{"compound": "Pt₂AgGa₂", "space_group": "P4/mbm", "system": "(100)-oriented surface, 7.4 Å film", "method": "r²SCAN", "remark": "doubtful", "work function [eV]": 4.88}
{"compound": "Fe₅Pt₃PdNi", "space_group": "P4mm", "system": "(110)-oriented surface, 7.5 Å film", "method": "HSE", "remark": "doubtful", "work function [eV]": 4.66}
{"compound": "manganese disulfide (MnS₂)", "system": "v_Mn[0] in a sheet, 36-atom cell", "method": "HISS", "remark": "doubtful: this k-mesh is coarse for a metal", "work function [eV]": 6.06}
{"compound": "Pt₆Ga₈Si", "space_group": "R3̄", "system": "(101̄1)-oriented surface, 11.7 Å film", "method": "GGA-PBEsol", "work function [eV]": 4.70}
{"compound": "scandium monogermanide (ScGe)", "system": "slab cut parallel to the (001) plane, about 10 Å thick", "method": "DFT-LDA", "work function [eV]": 3.15}
{"compound": "PtPd₅", "space_group": "C2/m", "system": "(100)-oriented surface, 9.0 Å film", "method": "r²SCAN+SOC", "work function [eV]": 5.31}
{"compound": "TaPd", "space_group": "P4/mmm", "system": "(110)-oriented surface, 3.9 Å film", "method": "AM05", "work function [eV]": 3.84}
{"compound": "TaW₂Mo", "space_group": "P4mm", "system": "(110)-oriented surface, 9.0 Å film", "method": "HSE", "work function [eV]": 4.75}
{"compound": "Ta₃Ni₂", "space_group": "I4/mmm", "system": "(110)-oriented surface, 4.5 Å film", "method": "GGA-PBEsol", "work function [eV]": 4.64}
{"compound": "TiPd₄Al₃", "space_group": "R3̄m", "system": "(112̄0)-oriented surface, 4.3 Å film", "method": "WC", "work function [eV]": 4.47}
{"compound": "Y₄RhNi", "space_group": "C2/c", "system": "(001)-oriented surface, 10.1 Å film", "method": "r²SCAN", "work function [eV]": 2.94}
{"compound": "Sc₃Pd₂", "space_group": "P4/mbm", "system": "(100)-oriented surface, 10.9 Å film", "method": "BLYP", "work function [eV]": 2.66}
{"compound": "Ni3P", "space_group": "Cmcm", "system": "(001) surface, 9.9 Å film", "method": "DFT-LDA", "work function [eV]": 4.51}
{"compound": "LaRhNiSnSb", "space_group": "P4/nmm", "system": "(100)-oriented surface, 6.6 Å film", "method": "HSE12s+SOC", "work function [eV]": 3.97}
{"compound": "ditungsten carbide (W₂C)", "system": "slab cut parallel to the (112̄0) plane, about 10 Å thick, with V for the outermost W", "method": "HSE", "remark": "doubtful", "work function [eV]": 3.26}
{"compound": "UGe₃", "space_group": "Pm3̄m", "system": "(111)-oriented surface, 4.8 Å film", "method": "PBEsol+SOC", "work function [eV]": 4.08}